Formula, Symmetry, Functional, Result
C12H8Cl2FeN4, P21/c, HSE, computed energy band gap 2.30 eV
ErMoB₄ (erbium molybdenum boride), No. 55, r²SCAN, shear modulus 202 GPa; modulus of elasticity 467 GPa; Poisson ratio 0.16; mass per unit volume 8.15 g/cm³; bulk modulus (K) 226 GPa; universal elastic anisotropy index 0.05
Fr₂BiInI₆ (francium bismuth indium iodide), No. 225, r2SCAN+rVV10, effective mass of electrons 0.22 mₑ
Cd4SiS6, Cc, r²SCAN, average QTAIM atomic volume of Cd 19.4 Å3; average QTAIM atomic volume of Si 5.4 Å3; average QTAIM atomic volume of S 29.1 Å3
C10H12MoO2S4, P-1, r²SCAN, r2SCAN Eg w/o SOC 1.31 eV
LaZnInS₃ (lanthanum zinc indium sulfide), No. 62, r²SCAN, average La Bader charge 1.94 e; average Zn Bader charge 0.90 e; average In Bader charge 0.70 e; average S Bader charge -1.18 e
Cs2Bi(CO3)2, C2/m, r²SCAN, hole mass along the b-axis 20 mₑ; hole mass mh at 9 degrees from [101̄] 45 mₑ
Cs₃BiU₂S₉ (cesium bismuth uranium sulfide), No. 164, r2SCAN+rVV10, number of electrons in occupied 5p states per Cs atom 6.0; Cs 5p-band center vs. VBM (occupied states) -7.31 eV; number of electrons in occupied 6s states per Bi atom 1.9; Bi 6s-band center vs. VBM (occupied states) -10.35 eV; number of electrons in occupied 6p states per Bi atom 2.1; number of electrons in occupied 6d states per U atom 3.0
MgV₃O₈ (magnesium vanadium oxide), No. 14, r2SCAN+U, net spin moment 0.08 μ_B/atom
Pd-Zn-Al compound Pd₂Zn₆Al, No. 12, r²SCAN, EFG tensor eigenvalue Vzz for Pd 6.52 ×10²¹ V/m²; asymmetry parameter of the electric field gradient at Pd 0.96; absolute value of eQV_zz/h at the palladium nucleus 104 MHz; highest NQR transition frequency for Pd 27.7 MHz; EFG tensor eigenvalue Vzz for Al -2.87 ×10²¹ V/m²; asymmetry parameter of the electric field gradient at Al 0.10
PbCr₄S₈ (lead chromium sulfide), No. 12, r²SCAN, net spin moment 0.77 μ_B/atom
PtO(PO4), C2/c, r²SCAN, interband ε2 at 0.5 eV 12; interband ε2 at 0.75 eV 9.5; interband ε2 at 1 eV 5.5; interband ε2 at 1.25 eV 2.3; interband ε2 at 1.5 eV 1.6; interband ε2 at 2 eV 1.0
LaNiAgGa2, P4/nmm, r²SCAN, width of the hyperbolic region 0.00 eV; interband ε2 averaged over 800–2500 nm 39
Ti-Cu-Ga compound TiCu₂Ga₃, No. 65, r²SCAN, interband ε2 averaged over 800–2500 nm 23
Ta5W4Rh, P4/mmm, r²SCAN, plasma energy 5.03 eV; root-mean-square Fermi velocity 5.56 ×10⁵ m/s; ρ0 × λ 12.0 ×10⁻¹⁶ Ω m²; plasma frequency along the direction where it is lowest 4.21 eV; largest intraband plasma frequency 5.40 eV; resistivity scaling figure of merit ρλ for the best axis 10.4 ×10⁻¹⁶ Ω m²
PaAmO₄ (protactinium americium oxide), No. 123, r²SCAN, electron effective mass in the ab plane 1.5 mₑ; electron m* (∥ c) 1.4 mₑ